[r2SCAN+rVV10] Pca2_1 ZrO₂ (111) slab in vacuum (5 cation layers), polar c axis, coverage of 3 HCl per 46 Å² on each face (remark: not checked against measurements; it may have no barrier to the lower form; only metastable): mean bond length of Cl bound to 1 cation (at the polarization's negative face) = 2.51 Å, mean Bader charge of Cl bound to 1 cation (at the polarization's negative face) = -0.66 e, average bond length of 2-fold coordinated Cl at the negative polar surface = 2.63 Å, average Bader charge of Cl bonded to 2 cations at the negative polar face = -0.67 e, average bond length of 3-fold coordinated O at the negative polar surface = 2.11 Å, average Bader charge of O bonded to 3 cations at the negative polar face = -1.30 e
[RPBE//r2SCAN+rVV10] periodic bulk crystal of NiCl₂ in R-3m, etch reaction NiCl2(s) + NH3(g) → NiCl2(NH3)(g) (remark: only r2SCAN+rVV10 has a lab check's verdict): ΔE_overall per atom removed = 0.04 eV
[RPBE//r2SCAN+rVV10] hydroxylated anatase TiO₂(001), with 4.7 terminal OH per nm², after replacing 0.8 OH per nm² by Br, reaction OH(surface) + HBr(g) → Br(surface) + H2O(g), cell area 1.28 nm² (remark: not checked against measurements; a rebuilt layer, which a real surface needn't reach): average ΔE of reaction over the coverage range from zero to the present coverage = -0.12 eV
[DD-PBE0 on HSE06 geometries] wurtzite ZnO in P63mc, Cu on Zn's site next to a vacancy of Zn, charge -1, spin 1, about Cs symmetry: total spin population on the Cu atoms = 0.97 electrons, total spin population on the O atoms = 1.00 electrons, total spin population on the Zn atoms = 0.03 electrons
[transition-state theory on r2SCAN+rVV10] amorphous SiO_x (x = 1.75) in a supercell of composition Si₄₀O₇₀, reaction Si-O + HF → Si-F + H-O of one molecule with one Si-O bond, attack at the Si of one SiO4 unit, 1.63 Å bond picked for low final-state energy, leaving O shared by 2 Si with a bridging angle of 139° (remark: not checked against measurements; the glass is a bond-switching model; no tunnelling or back reaction): log₁₀(k0/s⁻¹) at 25 °C, with the zero-point term absorbed into the prefactor k0 = 13.0, log10(k/s⁻¹) at 400 °C, with the molecule already next to the bond = 3.2, log10(r/s⁻¹) for the per-bond rate r at 400 °C and an equilibrium gas pressure of 1 bar = -0.1, log₁₀(k0/s⁻¹) at 400 °C, with the zero-point term absorbed into the prefactor k0 = 12.2, log10(k/s⁻¹) at 900 °C, with the molecule already next to the bond = 6.7, log10(r/s⁻¹) for the per-bond rate r at 900 °C and an equilibrium gas pressure of 1 bar = 2.3
[r2SCAN+rVV10] single Mo atom adsorbed on Ag(110) (remark: the adatom is metastable, as it's lower once it enters or rearranges the surface): d_min(adatom–Ag) at the lowest-energy adsorption site = 2.82 Å, height above the topmost atom of the clean surface at the most stable adsorption site = 1.39 Å, atoms-in-molecules (AIM) charge at the lowest-energy site = 0.42 e, abs(ms) of the adatom from Hirshfeld partitioning, lowest-energy adsorption site = 4.30 μB
[rev-vdW-DF2] loss of one I atom from adsorbed AlF₂I to the Al/Ir-terminated IrAl(110) surface, leaving AlF₂* and I* (remark: this method puts whole depositions too far uphill; a pose with a barely broken bond is lower): reaction energy E_rxn, non-interacting separate adsorbates = -0.39 eV
[PBEsol + transition-state theory with r2SCAN vibrations] PdAl in P213, interstitial Pd (remark: the same calculation in r2SCAN missed its lab check on diffusion in compounds): lg D of the migrating defect, D in cm² s⁻¹, 300 °C = -8.6
[PBEsol on r2SCAN geometries] clean Si(100)-p(2×2) with buckled dimers, one impact of a neutral 5 eV H atom, incident along the normal, on a line that passes 1.79 Å from Si at the top and 0.84 Å from Si 1.4 Å below the top, slab at 0 K, at the moment of the greatest force on the projectile (remark: not checked against measurements; one trajectory, not a mean): potential energy referenced to the undisturbed surface and a distant projectile = 4.23 eV
[ωB97M-V/C-PCM//B3LYP-D4] Si(OH)₂F–OSi(OH)₃ + H2O (aqueous Si–O cleavage, SiO₂ cluster model), model with 3 extra explicit waters, reacting associatively in pure water (remark: this method missed its lab check): reactant-complex free energy at 25 °C, referenced to the free reactants = 1.2 kJ/mol, activation free energy from the separated reactants to the first transition state (Si–O bond formation) at 25 °C = 34.5 kJ/mol, Gibbs free energy at 25 °C of adduct intermediate Int1 referenced to the infinitely separated reactants = 31.6 kJ/mol, Gibbs free energy change from the separated reactants to the second intermediate, an adduct, at 25 °C = 53.0 kJ/mol, relative free energy ΔG of the adduct INT3 at 25 °C with the separated reactants as reference = 45.0 kJ/mol, ΔG(isolated reactants → Si–O cleavage TS4) at 25 °C = 48.7 kJ/mol
[rev-vdW-DF2//r2SCAN+rVV10] bare Ru(0001) surface, reaction BuPO3H2 → C4H10O3P* + H* (by C-H scission; BuPO3H2 = butylphosphonic acid), supercell area of 1.01 nm² (remark: r2SCAN+rVV10 missed its lab check on barriers; crowded by its periodic images): Ea from the adsorbed state = 0.69 eV, saddle-point energy relative to the isolated reactants = -0.77 eV
[LAK on r2SCAN geometries] amorphous In2O3, In atom (bonded to 5 O at 2.10 to 2.20 Å), defect-free, quenched sample 1 (remark: such values missed their lab check, which had only other elements; a learned potential made the glass): C_Q(¹¹⁵In) = 166 MHz
[RPBE//r2SCAN+rVV10] Mo(110) with a (2×1) overlayer of 0.5 ML O in threefold hollow sites, reaction BuSH → SBu* + H* (by S-H scission, with the H going to the surface's O; BuSH = butanethiol), supercell area of 1.12 nm² (remark: r2SCAN+rVV10 missed its lab check on barriers): Ea from the adsorbed state = 0.32 eV, saddle-point energy relative to the isolated reactants = 0.35 eV
[rev-vdW-DF2] the reaction CFC(O)O* → CC(O)O* + F* on Rh(211) (remark: not checked against measurements): reaction energy E_rxn, non-interacting separate adsorbates = -1.08 eV
[DFT (r2SCAN)] AlPt in P2₁3, no. 198, isolated [110] wire in vacuum, 0.95 nm in diameter,, 34-atom Al₁₇Pt₁₇ repeat unit, axial transport at 300 K (remark: not checked against measurements; partly reconstructed from the ideal cut; very sensitive to the Fermi level): ballistic Landauer conductance = 1.47 G₀, Sharvin conductance per unit area = 0.159 ×10¹⁵ S/m², ballistic conductance per area normalized to the bulk value = 0.814, σ/σ_bulk (same constant τ) = 0.661
[HSE06 on r2SCAN geometries] amorphous InGaZnO4 (cooled at 270 K/ps), Zn atom (neighbours O at 1.85, 1.93, 2.06 and 2.16 Å; nearest metal In at 2.98 Å; 2.73 Å from the defect) at interstitial H (charge +1; as a hydroxyl; nearest metals Zn at 2.6 Å, Zn at 2.6 Å, Zn at 2.7 Å, In at 2.9 Å and Ga at 3.1 Å) (remark: such values missed their lab check; a learned potential made the glass): ⁶⁷Zn quadrupolar coupling constant C_Q = -34.7 MHz, η (EFG) = 0.67
[PBE0-D3(BJ)//ωB97X-D3(BJ)] gas-phase electron-impact dissociative ionization TeOBr₂ + e⁻ → Br⁺ + TeOBr + 2e⁻ (remark: not checked against measurements): thermochemical threshold at 0 K = 13.85 eV
[rev-vdW-DF2] amorphous SiO₂ with 4.1 OH/nm², band of the Si-O stretch of OH bonded to Si (mixed with the motion of the slab's own bonds; the lower in wavenumber of 2 such; one mode per cell) at the reacting site before the step O-H* + O-SiMe2(NMe2)* → (O)2SiMe2* + HNMe2 (earlier: SiMe2(NMe2)2 binds at O-H and loses NMe2 as HNMe2), simulation cell of 1.5 nm² (remark: such values missed their lab check in r2SCAN+rVV10; one small patch, and a learned potential made the glass): harmonic frequency = 904 1/cm
[rev-vdW-DF2] bond scission in adsorbed C₂H₄ to give 2 CH₂* on the Al/Ni-terminated surface of NiAl(110) (remark: this method missed its lab check): activation energy from the adsorbed reactant = 1.31 eV, transition-state energy relative to the gas-phase reactant = 0.82 eV
[hybrid DFT (HSE06)] baddeleyite-type HfO₂, Al_Hf: shortest Al–O bond length, q = +1 = 1.80 Å, magnitude of the Al displacement from its lattice site for defect charge +1 = 0.46 Å, shortest Al–O bond length, q = -1 = 1.86 Å, magnitude of the Al displacement from its lattice site for defect charge -1 = 0.24 Å
[PBE0-D3(BJ)//ωB97X-D3(BJ)] SiHCl₃ + SiH₄ → SiH₃SiCl₃ + H₂ (silylation, gas phase) (remark: not checked against measurements): enthalpy of reaction at 298 K = 1.8 kJ/mol
[LAK on r2SCAN geometries] amorphous In-Ga-Zn oxide (In:Ga:Zn = 1:3:2), Zn atom (neighbours O at 1.90, 1.95 and 2.09 Å; nearest metal Zn at 2.82 Å; 1.38 Å from the defect) at an O vacancy holding one H (charge 0; as H on metal; the missing O was bonded to 1 Ga and 3 Zn; nearest metals Zn at 1.4 Å, Ga at 1.8 Å, Ga at 3.2 Å, Zn at 3.4 Å and Ga at 3.6 Å) (remark: a learned potential made the glass; this form is never the stable one in HSE06): atomic s spin population ρs in the PAW sphere = 0.031 electrons, atomic p spin population (PAW sphere) = 0.035 electrons, nd↑ − nd↓ in the atom's PAW sphere = 0.011 electrons
[r2SCAN+rVV10] zinc blende GaN with compensating vacancies on 4.17% of the cation sites and compensating vacancies on 4.17% of the N sites, stress-free, Ga46N46 cell: effective coordination number of gallium = 3.9, d_mean(Ga), bond length = 1.935 Å, effective coordination number of nitrogen = 3.9, d_mean(N), bond length = 1.936 Å
[transition-state theory on HSE06-D3(BJ)//r2SCAN+rVV10] wurtzite-type CoO(0001) surface with a bridging OH coverage of 5.7 nm⁻² (model of the native oxide of Co), reaction OH* + aniline → NHPh* + H2O, A = 1.40 nm², P = 10 Pa (remark: r2SCAN+rVV10 missed its lab check on sticking probabilities; includes a rearrangement of the surface): Arrhenius activation energy of the reaction from the adsorbed state at 250 °C = 0.57 eV, lg(k/s⁻¹) for the reaction starting from the adsorbed state, 250 °C = 7.3